DFT results

the gas-phase silylation Ru(Me-amd)2(CO)2 + SiH2Cl2 → Ru(Me-amd)(SiHCl2)(CO)2 + HMe-amd (HMe-amd: N,N'-dimethylacetamidine, Me-amd: N,N'-dimethylacetamidinate) was studied in PW6B95-D3(BJ)//ωB97X-D3(BJ) (ωB97X-V for some structures) (remark: not checked against measurements), where its ΔH of reaction at 298 K equals -29.7 kJ/mol. an Zn atom dissolved interstitially in amorphous Ti42Si8N50 (relaxed from the largest voids, site-averaged) was studied in RPBE on r2SCAN geometries (remark: the same calculation in r2SCAN missed its lab check; a learned potential made the glass; the glass settled further at some sites; other atoms move most in some hops; some hops don't start from their lowest state; single hops understate the barrier to diffusion), where its energy barrier of the most facile single hop equals 1.78 eV and its solution energy at the transition state of the lowest-barrier hop (bulk Zn reference) equals 2.56 eV. Within HSE06, Mn at the B position (Mn(B)) in c-BAs (remark: this method missed its lab check on levels) is found to have a zero-phonon transition energy for electron capture by the q = 0 defect of 1.12 eV, an E_rel (e⁻ capture at q = 0) of 0.14 eV, a mean phonon energy Eph for capture of an electron by the 0 charge state of 66 meV, a lower limit of the Huang-Rhys parameter for electron capture at q = 0 of 2.1, a classical electron capture barrier ΔEb (initial charge 0) of 1.77 eV and an emission maximum assuming radiative electron capture by a center of charge 0 of 0.99 eV. Within optB88-vdW//rev-vdW-DF2, the reaction Ir(MeCp)(chd)* → Ir(chd)* + (MeCp)* on Ir(111) precovered with 5.6 NH per nm² (1.61 nm² cell, chd: 1,3-cyclohexadiene) (remark: the same calculation in rev-vdW-DF2 missed its lab check on clean surfaces' barriers; the layer has a lower arrangement that the search missed; the search may have missed a lower arrangement of the layer; the clean surface's value is doubtful; DFT didn't follow the whole path; it binds differently on the clean surface) is found to have a change in apparent activation energy relative to the clean surface, both measured from the gas phase of 1.46 eV. Within r2SCAN, an O vacancy near the interface of HfO2 on GaN(0001) (3.3 Å into the amorphous HfO2 from interface 1, the Ga face, (0001), of GaN against HfO2, at a site bonded to 4 Hf) (remark: one site in one model; shallow levels aren't counted; the defect moves or rebonds away from this site; a lower structure may be missing) is found to have a stable charge state across the GaN band gap of 2 e. Within r2SCAN, a freestanding 1.19-nm-thick (110)-oriented thin film of cubic ScAl (Pm-3m) (thickness of 5 atomic planes) is found to have a DOS at EF of 0.519 states/(eV atom). Within r2SCAN, Bi at the C position (Bi(C)) in hexagonal Ta2AlC (P63/mmc) is found to have a local magnetic moment on Bi of 0 μB, a defect relaxation volume of 27.8 Å^3, a d_min(Bi-Ta) of 2.55 angstrom and a d_min(Bi-C) of 3.08 angstrom. Within BEEF-vdW on rescaled rev-vdW-DF2 geometries, subsurface B interstitial in Rh(110) (1.6 B atoms/nm², lowest-energy site within 2.15 Å below the surface) (remark: the same calculation in rev-vdW-DF2 missed its lab check on pure metals; a host atom moved far off its site) is found to have an E_abs(B) vs. BH3(g) − 3/2 H2(g) (exothermic if < 0) of -1.20 eV and an energy difference ΔE with respect to B at the surface adsorption site of 0.34 eV. The band of the bend of NH bonded to three Al (the higher in wavenumber of 2 such; one mode per cell) at the reacting site before the step O-H* + HfCl4 → O-HfCl3* + HCl on AlN(10-10) surface with each top-layer Al capped by one OH and each top-layer N by one H (0.9 nm² surface cell) was studied in r2SCAN+rVV10 (remark: not checked against measurements), where its IR intensity per cell with the field normal to the surface equals 0.1 km/mol. Within r2SCAN molecular dynamics, the recoil ejection of N from the surface of initially bare cubic TaN(100), then modified (added O: 5.2 per nm²) (outward normal impulse on the nitrogen atom, bound to the surface via 3 tantalum neighbors and recessed 0.81 Å from the highest atom, 0.77 nm² simulation cell at 0 K) (remark: not checked against measurements; r2SCAN probably overstates the slab's magnetism; a weaker kick sends it skimming sideways, and might free it in the end) is found to have an Eth for recoil ejection of 9.88 eV and a minimum recoil energy for ejection over the removal energy at frozen geometry of 1.23. Within r2SCAN+rVV10//rev-vdW-DF2, the cleavage of adsorbed CH2CO to adsorbed CH2 plus adsorbed CO on Si-terminated MnP-type RhSi(011) (b < a < c) precovered to 15.2 Si per nm² (supercell area of 1.58 nm²) (remark: not checked against measurements; an adsorbed state may be short-lived; the surface itself rearranges) is found to have a reaction energy at infinite separation of the adsorbed species of 0.24 eV. ferroelectric orthorhombic (Pca2_1) Hf0.5Zr0.5O2 with 1.56% uncompensated oxygen vacancies (per O site) ((111) film, -2% biaxial strain, one Hf16Zr16O63 SQS, lowest-barrier unconstrained switching path found, 32 f.u.) was studied in r2SCAN+rVV10 (remark: not checked against measurements; a path that begins at a vacancy wasn't tried), where its energy barrier to polarisation reversal, ΔEb equals 27.3 meV per formula unit. Within r2SCAN+rVV10, the band of the rock of CH3 bonded to N (mixed with the antisymmetric N-C stretch of CH3 bonded to N; the 3rd highest in wavenumber of 3 such; 2 modes per cell) at the reacting site after the step Hf-O-H* + Hf(NMe2)4 → Hf-O-Hf(NMe2)3* + HNMe2 (earlier: HfCl4 binds at O-H and loses Cl as HCl, then H2O replaces the grafted group's Cl with OH, releasing HCl (three times)) on α-cristobalite SiO2(101) with 4.9 single silanols per nm² (1.6 nm² cell) (remark: not checked against measurements; the product may have lower forms) is found to have an IR intensity per cell with the field normal to the surface of 8.4 km/mol. Within r2SCAN, an O atom (bonded to 3 In and 1 Ga; 3.45 Å from the defect) at an O vacancy holding one H (charge +1; as H on metal; the missing O was bonded to 2 In, 1 Ga and 1 Zn; nearest metals Ga at 1.7 Å, In at 2.2 Å, In at 2.3 Å, Zn at 2.7 Å and Ga at 3.2 Å) in amorphous multicomponent oxide with In, Ga and Zn cations in a mole ratio of 3:1:1 (remark: such values missed their lab check; a learned potential made the glass; includes a lasting rearrangement of the glass) is found to have a ¹⁷O quadrupole coupling constant (C_Q) of -1.85 MHz and a quadrupolar asymmetry parameter ηQ of 0.35. The Bi–N complex (Bi(Si)–N(i)) in Si (charge +1, spin 1/2, about Cs symmetry, nucleus: Si with 4 Si at 2.36 Å, 9.56 Å from the atom with the most spin) was studied in HSE06 (remark: sensitive to the k-mesh), where its Voronoi spin population of the atom equals 0.019 electrons, its spin-up minus spin-down s occupation in the atom's PAW sphere equals 0.002 electrons, its atomic p spin population ρp (PAW sphere) equals 0.005 electrons and its d-orbital spin population in the atom's PAW sphere equals 0.001 electrons. Within r2SCAN ΔSCF, the F–vacancy complex (F(O)–v(Sc)) in C-type Sc2O3 (charge -2, on the Sc site with 6 O at 2.12 Å, atom: Sc with 5 O at 1.97 to 2.18 Å and 1 F at 2.24 Å, 2.2 Å from the defect) (remark: such values missed their lab check, which had only other elements) is found to have a Sc 2p XPS chemical shift vs. the equivalent site in the defect-free crystal of -0.45 eV, a Sc 2p binding energy minus its site-averaged value in the defect-free lattice of -0.47 eV, a Sc 2p initial-state CLS vs. the equivalent site in defect-free bulk of -0.48 eV and a final-state contribution to the Sc 2p core-level shift relative to the same site in the perfect crystal of 0.03 eV.